DFT results

hydrolysis of the In–P bond in the InP cluster model In(OH)$_2$(H$_2$O)-PH$_2$ by H2O in aqueous solution (hydrolysis pathway, in pure water, 3 extra water molecules treated explicitly) was studied in r2SCAN-D4/SMD//B3LYP-D4 (remark: this method missed its lab check; no saddle was found, so a constrained structure stands in for it; includes the metal's uptake of water; the metal may hold too few waters), where its Gibbs energy of the second transition state relative to the separated reactants (In-P breaks, 25 °C) equals 98.4 kJ/mol. Within ωB97M-V/C-PCM//B3LYP-D4, the aqueous oxidation of the Si-H bond of Si(SiH3)3-H (a cluster model of silicon) by H2O2 with NH3 (microsolvated by 3 additional waters, 1 M etchant with its components preassociated, oxidation via a stepwise route) (remark: this method missed its lab check; probably too high, as this functional overestimates saddles with a long O-O bond) is found to have a Gibbs energy of the second transition state relative to the separated reactants (H-O forms, Si-H breaks and O-O breaks, 25 °C) of 129.8 kJ/mol. Within ωB97M-V/SMD//B3LYP-D4, Si–O bond cleavage in Si(OH)$_3$-OSi(OH)$_3$ (SiO$_2$ cluster model) by HF$_2$⁻ and NH$_4$⁺ in aqueous solution (associative reaction path, 1 M etchant as a preformed complex, 3 added explicit waters) (remark: this method missed its lab check; in ωB97M-V/SMD it lies below a neighboring minimum, so is no barrier from that side) is found to have a Gibbs energy of the second transition state relative to the separated reactants (2 H transfers, 25 °C) of 33.5 kJ/mol. the aqueous reaction SiH$_3$-OH + H$_3$PO$_4$ (Si-O bond cleavage) (plus 3 explicit H2O, etchant conc. 1 M, proceeding associatively) was studied in DLPNO-CCSD(T)/CBS//B3LYP-D4 plus ωB97M-V/SMD solvation (remark: this method missed its lab check; no saddle was found, so a constrained structure stands in for it), where its Gibbs energy of the second transition state relative to the separated reactants (Si-O breaks, 25 °C) equals 34.0 kJ/mol. the oxidation of the Si-Si linkage in SiH$_2$(OH)-Si(SiH$_3$)$_3$ (a molecular model of silicon) in aqueous media with H$_2$O$_2$ as the oxidant (stepwise oxidation mechanism, 3 additional explicit waters, etchant concentration 1 mol/L) was studied in PBE0-D3(BJ)/SMD//B3LYP-D4 (remark: this method missed its lab check; in ωB97M-V/SMD it lies below a neighboring minimum, so is no barrier from that side), where its Gibbs energy of the second transition state relative to the separated reactants (2 H transfers, 25 °C) equals 63.6 kJ/mol. the scission of the Si-N bond of SiF$_3$-NH$_2$ (a Si3N4 model cluster) by OH⁻ in aqueous solution (plus 3 explicit H2O, etchant conc. 1 M, proceeding associatively) was studied in LC-ωPBE-D3(BJ)/SMD//B3LYP-D4 (remark: this method missed its lab check; in ωB97M-V/SMD it lies below a neighboring minimum, so is no barrier from that side), where its Gibbs energy of the second transition state relative to the separated reactants (2 H transfers, 25 °C) equals 10.8 kJ/mol and its Gibbs energy of the fourth transition state relative to the separated reactants (H transfer, 25 °C) equals -46.7 kJ/mol. the aqueous cleavage of the Ti-N bond of Ti(OOH)(OH)2-NHTi(OH)3 (a cluster model of titanium nitride in peroxide) by H3PO4 (3 extra explicit H2O, [etchant] = 1 M, incoming ligand coordinates to the metal first) was studied in PBE0-D3(BJ)/SMD//B3LYP-D4 (remark: this method missed its lab check; in ωB97M-V/SMD it lies below a neighboring minimum, so is no barrier from that side; includes the metal's uptake of water; the metal may hold too few waters; forms with a further bridge, which can be much lower, were left out), where its Gibbs energy of the second transition state relative to the separated reactants (H transfer, 25 °C) equals 6.9 kJ/mol. the aqueous cleavage of the Si-F bond of Si(OH)F2-F by water (3 further explicit waters, in pure water, associative path) was studied in LC-ωPBE-D3(BJ)/SMD//B3LYP-D4 (remark: this method missed its lab check; in ωB97M-V/SMD it lies below a neighboring minimum, so is no barrier from that side), where its Gibbs energy of the second transition state relative to the separated reactants (H transfer, 25 °C) equals 1.2 kJ/mol. Within LC-ωPBE-D3(BJ)/SMD//B3LYP-D4, the aqueous cleavage of the Si-O bond of Si(CH3)3-OSiH3 (a cluster model of a low-k organosilicate) by HF2⁻ (3 further explicit waters, etchant at 1 mol/L, associative path) (remark: this method missed its lab check; in ωB97M-V/SMD it lies below a neighboring minimum, so is no barrier from that side) is found to have a Gibbs energy of the second transition state relative to the separated reactants (Si-O breaks and H transfer, 25 °C) of 80.9 kJ/mol. aqueous acid attack by H$_3$O⁺ on cluster-modeled SiCN (Si(CH$_3$)(NH$_2$)$_2$-NHSiH$_3$) with hydrolytic Si-N bond rupture (plus 3 explicit H2O, etchant conc. 1 M, proceeding associatively) was studied in r2SCAN-D4/SMD//B3LYP-D4 (remark: this method missed its lab check; in ωB97M-V/SMD it lies below a neighboring minimum, so is no barrier from that side), where its Gibbs energy of the second transition state relative to the separated reactants (H transfer, 25 °C) equals -17.6 kJ/mol. rupture of the Si–O linkage of SiF$_3$-OSi(OH)$_3$ (a molecular model of SiO$_2$) in water on attack by HO$_2$⁻ (whose O–O linkage stays intact) (plus 3 explicit H2O, etchant conc. 1 M, proceeding associatively) was studied in PBE0-D3(BJ)/SMD//B3LYP-D4 (remark: this method missed its lab check; in ωB97M-V/SMD it lies below a neighboring minimum, so is no barrier from that side), where its Gibbs energy of the second transition state relative to the separated reactants (H transfer, 25 °C) equals -24.8 kJ/mol. hydrolysis of the Si–Ge bond in the SiGe cluster model SiH$_3$-GeH$_3$ by H2O in aqueous solution (3 additional explicit water molecules, pure water, direct pathway without an adduct) was studied in ωB97M-V/SMD//B3LYP-D4 (remark: this method missed its lab check; in ωB97M-V/SMD it lies below a neighboring minimum, so is no barrier from that side), where its Gibbs energy of the second transition state relative to the separated reactants (2 H transfers, 25 °C) equals 90.2 kJ/mol. NH$_3$-mediated Si–N bond cleavage in the Si(NH$_2$)$_3$-N(SiH$_3$)$_2$ cluster model of SiN_x in water (plus 3 explicit H2O, etchant conc. 1 M, proceeding associatively) was studied in PBE0-D3(BJ)/SMD//B3LYP-D4 (remark: this method missed its lab check; in ωB97M-V/SMD it lies below a neighboring minimum, so is no barrier from that side), where its Gibbs energy of the second transition state relative to the separated reactants (Si-N forms, 25 °C) equals 68.3 kJ/mol. Si–Si bond cleavage in SiH(GeH$_3$)$_2$-SiH$_3$ (SiGe cluster model) by H2O in aqueous solution (3 additional explicit water molecules, pure water, direct pathway without an adduct) was studied in LC-ωPBE-D3(BJ)/SMD//B3LYP-D4 (remark: this method missed its lab check; in ωB97M-V/SMD it lies below a neighboring minimum, so is no barrier from that side), where its Gibbs energy of the second transition state relative to the separated reactants (3 H transfers, 25 °C) equals 137.9 kJ/mol. Within ωB97M-V/C-PCM//B3LYP-D4, the breaking of the Zr-O bond by H$_3$PO$_4$(aq) in zirconium silicate modeled as the cluster Zr(OH)$_3$-OSi(OH)$_3$ (3 extra explicit H2O, [etchant] = 1 M, incoming ligand coordinates to the metal first) (remark: this method missed its lab check; in ωB97M-V/SMD it lies below a neighboring minimum, so is no barrier from that side; includes the metal's uptake of water; the metal may hold too few waters; forms with a further bridge, which can be much lower, were left out) is found to have a Gibbs energy of the second transition state relative to the separated reactants (2 H transfers, 25 °C) of -62.5 kJ/mol. the aqueous-phase scission of the Si-O linkage by HF in the Si(CH$_3$)$_2$(OH)-OH cluster representing a low-κ SiCOH dielectric (plus 3 explicit H2O, etchant conc. 1 M, proceeding associatively) was studied in r2SCAN-D4/SMD//B3LYP-D4 (remark: this method missed its lab check; in ωB97M-V/SMD it lies below a neighboring minimum, so is no barrier from that side), where its Gibbs energy of the second transition state relative to the separated reactants (Si-O breaks and 2 H transfers, 25 °C) equals 67.9 kJ/mol. Within PBE0-D3(BJ)/SMD//B3LYP-D4, Zr–N bond scission in Zr(OH)$_3$-NHZr(OH)$_3$ (oxidized Zr nitride surface cluster) by aqueous HF in the presence of H$_3$O⁺ (1 M pre-complexed etchant, +3 explicit H2O, new metal-ligand bond forms first) (remark: this method missed its lab check; no saddle was found, so a constrained structure stands in for it; includes the metal's uptake of water; the metal may hold too few waters; forms with a further bridge, which can be much lower, were left out) is found to have a Gibbs energy of the second transition state relative to the separated reactants (Zr-N breaks, 25 °C) of -147.6 kJ/mol. Within ωB97M-V/SMD//B3LYP-D4, the cleavage of the Ge–H bond in the Ge(SiH$_3$)F$_2$–H cluster model of SiGe by HF$_2$⁻ in aqueous solution (plus 3 explicit H2O, etchant conc. 1 M, proceeding associatively) (remark: this method missed its lab check; in ωB97M-V/SMD it lies below a neighboring minimum, so is no barrier from that side) is found to have a Gibbs energy of the second transition state relative to the separated reactants (Ge-F forms and 2 H transfers, 25 °C) of 53.8 kJ/mol. Within ωB97M-V/SMD//B3LYP-D4, the aqueous cleavage of the Si-O bond of SiF3-OSO2OH (a cluster model of SiO2 in sulfuric acid) by HF with H3O⁺ (associative reaction path, 1 M etchant as a preformed complex, 3 added explicit waters) (remark: this method missed its lab check; in ωB97M-V/SMD it lies below a neighboring minimum, so is no barrier from that side) is found to have a Gibbs energy of the second transition state relative to the separated reactants (Si-O breaks, 25 °C) of -30.4 kJ/mol. aqueous-phase scission of the silicon–germanium bond in SiH$_3$-GeH$_3$ (a molecular model for SiGe) by the F⁻ ion (plus 3 explicit H2O, etchant conc. 1 M, proceeding associatively) was studied in ωB97M-V/SMD//B3LYP-D4 (remark: this method missed its lab check; no saddle was found, so a constrained structure stands in for it; in ωB97M-V/SMD it lies below a neighboring minimum, so is no barrier from that side), where its Gibbs energy of the second transition state relative to the separated reactants (Si-Ge breaks, 25 °C) equals 57.4 kJ/mol. Within ωB97M-V/SMD//B3LYP-D4, the oxidative reaction between the HO$_2$⁻ ion and the Si–H bond of Si(SiH$_3$)$_3$–H (a molecular model of silicon) in aqueous medium (stepwise oxidation mechanism, 3 additional explicit waters, etchant concentration 1 mol/L) (remark: this method missed its lab check; probably too high, as this functional overestimates saddles with a long O-O bond) is found to have a Gibbs energy of the second transition state relative to the separated reactants (H-O forms, Si-H breaks, O-O breaks and H transfer, 25 °C) of 91.0 kJ/mol. aqueous Ta-O scission with H$_2$O$_2$ as the etching species (no O-O cleavage, TaO(OH)$_2$-OTaO(OH)$_2$ cluster for Ta$_2$O$_5$) (3 extra explicit H2O, [etchant] = 1 M, incoming ligand coordinates to the metal first) was studied in ωB97M-V/C-PCM//B3LYP-D4 (remark: this method missed its lab check; in ωB97M-V/SMD it lies below a neighboring minimum, so is no barrier from that side; includes the metal's uptake of water; the metal may hold too few waters; forms with a further bridge, which can be much lower, were left out), where its Gibbs energy of the second transition state relative to the separated reactants (H transfer, 25 °C) equals -94.6 kJ/mol. Within LC-ωPBE-D3(BJ)/SMD//B3LYP-D4, HF-mediated Si–O bond scission in the SiO$_2$ model cluster Si(OSiH$_3$)$_2$(OH)-OSiH$_3$ in water (plus 3 explicit H2O, etchant conc. 1 M, proceeding associatively) (remark: this method missed its lab check; in ωB97M-V/SMD it lies below a neighboring minimum, so is no barrier from that side) is found to have a Gibbs energy of the second transition state relative to the separated reactants (H transfer, 25 °C) of 46.1 kJ/mol and a Gibbs energy of the third transition state relative to the separated reactants (Si-O breaks, 25 °C) of 48.4 kJ/mol. Within ωB97M-V/C-PCM//B3LYP-D4, the aqueous cleavage of the Si-As bond of SiH2(OH)-AsH2 (a cluster model of arsenic-doped silicon) by water (3 further explicit waters, in pure water, direct path with no adduct) (remark: this method missed its lab check; in ωB97M-V/SMD it lies below a neighboring minimum, so is no barrier from that side) is found to have a Gibbs energy of the second transition state relative to the separated reactants (H transfer, 25 °C) of 44.7 kJ/mol.